Calculated properties

rev-vdW-DF2 on r2SCAN+rVV10 geometries run on hydrogenated amorphous silicon carbide (SiC:H) with 42% H (modelled as Si40C44H60), reaction Si-CH3 + H2S → Si-SH + CH4 of one molecule with one Si-CH3 bond, at one 1.89 Å bond picked for a low product, with the attacked Si bonded to 4 C, and the leaving C to 3 H and 1 Si at angles of 104°, 109° and 122° to the bond (remark: barely checked against measurements; the glass is a bond-switching model; probably about 0.2 eV too low, to judge by coupled cluster on molecules; the highest of 2 saddles) finished: transition state energy ETS (referenced to the free gas and pristine glass) = 1.91 eV, ΔE‡ relative to the molecule's lowest minimum beside the bond = 1.89 eV
r2SCAN+rVV10 run on amorphous SiOₓ with x = 1.5 (modelled as Si44O66), reaction Si-O + NH3 → Si-NH2 + H-O of one molecule with one Si-O bond, at one 1.62 Å bond picked as typical, with the attacked Si bonded to 3 O and 1 Si, and the leaving O to 2 Si at an angle of 150° to the bond (remark: barely checked against measurements; the glass is a bond-switching model; probably about 0.2 eV too low, to judge by coupled cluster on molecules) finished: transition state energy ETS (referenced to the free gas and pristine glass) = 1.88 eV, ΔE‡ relative to the molecule's lowest minimum beside the bond = 2.42 eV
rev-vdW-DF2 on r2SCAN+rVV10 geometries run on a-ZrSiO₄, reaction Si-O + NH3 → Si-NH2 + H-O of one molecule with one Si-O bond, on average for 3 bonds taken as representative (remark: barely checked against measurements; a learned potential made the glass; probably about 0.2 eV too low, to judge by coupled cluster on molecules; the search is unsure in glasses with a metal; at some sites a higher saddle may lie on the way) finished: transition state energy ETS (referenced to the free gas and pristine glass) = 2.07 eV
r2SCAN on r2SCAN+rVV10 geometries run on a-SiO₂ (normal density, bond-switching model), reaction Si-O + H2 → Si-H + H-O of one molecule with one Si-O bond, for one representative 1.6 Å Si–O bond, attacked Si coordinated by 4 O, leaving O by 2 Si, Si–O–Si angle 147° (remark: barely checked against measurements; the glass is a bond-switching model; probably about 0.2 eV too low, to judge by coupled cluster on molecules) finished: transition state energy ETS (referenced to the free gas and pristine glass) = 2.97 eV, ΔE‡ relative to the molecule's lowest minimum beside the bond = 3.01 eV
r2SCAN on r2SCAN+rVV10 geometries run on a-HfAl₂O₅, reaction Hf-O + H2 → Hf-H + H-O of one molecule with one Hf-O bond, one 2.07 Å bond taken as a low-product site, its attacked Hf bound to 7 O and its leaving O bound to 2 Al and 1 Hf at 103° and 104° to the bond (remark: barely checked against measurements; a learned potential made the glass; probably about 0.2 eV too low, to judge by coupled cluster on molecules; the search is unsure in glasses with a metal; the attacked bond doesn't fully break; a higher saddle may lie on the way) finished: transition state energy ETS (referenced to the free gas and pristine glass) = 1.71 eV, ΔE‡ relative to the molecule's lowest minimum beside the bond = 1.05 eV
r2SCAN+rVV10 run on a-Si₂N₂O, reaction Si-O + H2S → Si-SH + H-O of one molecule with one Si-O bond, attack on Si bonded to 1 O and 3 N, cleaving one typical 1.64 Å bond to O that bridges 2 Si at 114° (remark: barely checked against measurements; a learned potential made the glass; probably about 0.2 eV too low, to judge by coupled cluster on molecules; the highest of 2 saddles; the attacked bond doesn't fully break) finished: transition state energy ETS (referenced to the free gas and pristine glass) = 3.54 eV